We ran r²SCAN ΔSCF on r²SCAN+rVV10 geometries on a P atom (in Cl2P; bonded to 2 Cl, and to Ge of the surface) of reacted PCl3 (split into Cl2P (on Ge) and Cl (on Ge)) on bare (100)-oriented germanium surface with asymmetric dimers in a primitive (2×2) pattern (adsorbed at an areal density of 0.78/nm²) (remark: not checked against measurements; other products may be lower) and found that its initial-state part of the P 2p3/2 shift (relative to P bonded to 3 Cl in gaseous PCl3) is -1.06 eV.
When a surface Rh atom (bonded to 9 Rh, and to W of the adsorbate; 0.2 Å above the adsorbate-free surface's top heavy atom) beside the adsorbed product of the step WF6 → WF5* + F* on pristine rhodium (111) substrate (adsorbed at an areal density of 1.01/nm²) is calculated with r²SCAN ΔSCF on r²SCAN+rVV10 geometries (remark: its lab check passed, but had no case like this; the product may have lower forms), the core-level Rh 3d5/2 binding energy (from the Fermi level, calibrated to one measured line) is 307.51 eV, the core-level Rh 3d5/2 binding-energy shift (relative to the substrate's own line) is 0.29 eV, the initial-state part of the Rh 3d5/2 shift (relative to the substrate's own line) is -0.22 eV and the final-state (screening) part of the Rh 3d5/2 shift (relative to the substrate's own line) is 0.51 eV.
When the dissociation of adsorbed Mo(OH)Cl4 into adsorbed MoCl4 and OH on the Si-terminated Mo5Si3(110) surface is calculated with optB88-vdW//rev-vdW-DF2 (remark: the same calculation in rev-vdW-DF2 missed its lab check), the activation barrier from the adsorbed reactant is 0.26 eV.
We ran r²SCAN+rVV10 on a shorted FeCAP made of (001)-oriented Pca21 Hf0.5Zr0.5O2 and (111)-oriented, titanium-terminated TiN electrodes (8 cation planes thick, ordered alloy, rock-salt TiN strained to fit the film, abrupt single-domain model, polarization counted from cubic fluorite, with 1 O removed for each outermost cation at its top interface, polarized toward the top interface) (remark: not checked against measurements; a band edge is near the Fermi level in r2SCAN+rVV10, so carriers may spill into the film) and found that its out-of-plane electric field in the film (negative if it opposes the polarization) is -4.2 MV/cm.